Computed values

(010) VWNb2O8 surface in Cmm2, 6.8 Å film; DFT (PBEsol) (remark: not the ground state); spin polarization ratio near the Fermi energy: -22.09 %; largest atomic spin magnetic moment: 1.263 μ_B
NiO in Fm-3m, Al-on-Ni substitution, 25% Al; DFT (PBEsol) (remark: not the ground state; doubtful); spin polarization ratio near the Fermi energy: -14.51 %; total magnetic moment per cell: 1.747 μ_B; largest atomic spin magnetic moment: 0.489 μ_B
Fe, (001) film, about 8 Å thick, with Ni for the outermost Fe; DFT (PBE); spin polarization ratio near the Fermi energy: -40.35 %; largest atomic spin magnetic moment: 2.454 μ_B
Fe9Co7 in Pm-3m, Ru substituting for Fe (next to 8 Fe), 11.1% Ru; DFT (PBEsol); spin polarization ratio near the Fermi energy: -41.34 %; total magnetic moment per cell: 35.06 μ_B; largest atomic spin magnetic moment: 2.741 μ_B
(100) Bi2MnCa surface in P4/nmm, 4.5 Å film; DFT (PBE) (remark: not the ground state; doubtful); spin polarization ratio near the Fermi energy: -42.30 %
VWS4 in P-6m2, neutral interstitial Li atom, 24-atom cell; DFT (r2SCAN); spin polarization ratio near the Fermi energy: -71.61 %; total magnetic moment per cell: 2.976 μ_B; largest atomic spin magnetic moment: 0.760 μ_B
Mn3Sn in P63/mmc, (0001) surface, 6.5 Å film; DFT (PBE); spin polarization ratio near the Fermi energy: -10.47 %; largest atomic spin magnetic moment: 2.536 μ_B
Ni3PtCo2Fe6 in Amm2; DFT (PBEsol) (remark: doubtful); spin polarization ratio near the Fermi energy: -20.93 %
(110) AgNi surface in Pm-3m, 4.2 Å film; DFT (PBEsol) (remark: doubtful); spin polarization ratio near the Fermi energy: -77.25 %
MnCrSb2 in Pnnm, vanadium-on-Cr substitution, 25% V; DFT (PBEsol) (remark: doubtful: the average over energy may be far from the value at the Fermi level itself, and can even change the other way); spin polarization ratio near the Fermi energy: 2.73 %
MnP-type CoAs, Ga-on-As substitution, 1 in 16; DFT (PBE) (remark: doubtful: the average over energy may be far from the value at the Fermi level itself, and can even change the other way); spin polarization ratio near the Fermi energy: 7.66 %
half-Heusler CoMnSb, Ag-on-Co substitution, 1 in 8; DFT (PBE) (remark: doubtful: the average over energy may be far from the value at the Fermi level itself, and can even change the other way); spin polarization ratio near the Fermi energy: 59.15 %